Calculated properties

Q: What does r2SCAN+rVV10 with independent particles and HSE06's gap, at long wavelengths give for SrSbF₅ [#57]?
A: The static birefringence Δn (IPA) is 0.046 and the n(0) (IPA) is 1.62.

Q: What does DFT-r2SCAN give for Nd₂Ti₂O₇ [#227] (remark: 4f moments left out)?
A: The magnetization M is 0.00 μ_B/atom.

Task: estimate the r2SCAN+rVV10 result for Li₅Sr₂Sb₄ [#71].
Answer: mass per unit volume 4.36 g/cm^3, atomisation energy per atom 2.95 eV per atom and electronic DOS g(E_F) 0.303 per eV per atom

Q: What does DFT-r2SCAN give for Rb₃Co₂H₉ [#160]?
A: The volume per atom is 14.4 Å^3/atom.

Q: What does r2SCAN+rVV10 give for anti-K2NiF4-type Ba₄Sb₂O?
A: The max(⟨m_e*⟩, ⟨m_h*⟩) is 0.37 m₀.

Task: estimate the r2SCAN+rVV10 result for LiSbBr₄ [#52].
Answer: mass per unit volume 3.94 g/cm^3 and atomisation energy per atom 2.70 eV per atom

Q: What does DFT-PBEsol give for Ba₂N [#166]?
A: The formation energy is -0.53 eV per atom.

Q: What does r2SCAN+rVV10, averaged at 300 K give for Mg2SbI [R-3m]?
A: The mean hole effective mass m_h* is 0.853 m₀.

Task: estimate the r2SCAN with independent particles and HSE06's gap result for HgZn₃Ge₂S₈ [#5].
Answer: electronic contribution to the relative permittivity at the independent-particle level 5.64, Abbe no. 13.9, polarization anisotropy of the absorption onset 0.06 eV, theoretical maximum solar cell efficiency for a film 500 nm thick 3.0 % and α at λ = 589 nm 0.00 per μm

Q: What does DFT-HSE06 give for Rb₃SnSbH₂ [#160]?
A: The calculated E_g is 1.69 eV.

Q: What does linear response in PBEsol give for LaRu₂P₂ [#139]?
A: The λ is 0.68.

Task: estimate the DFT-PBEsol result for AlB2-type LuB₂ [#191].
Answer: phonon-limited resistivity along the most conductive direction at 300 K 9.01 micro-ohm cm, resistivity anisotropy ρ_max/ρ_min 1.13, ρ_ph(77 K) from Ziman's resistivity formula 0.78 micro-ohm cm, relative temperature coefficient of the electron-phonon resistivity, d(ln ρ)/dT, at 300 K 0.50 % per K, Drude scattering time τ at 300 K 15.0 fs and ħω_p (PBEsol) 5.91 eV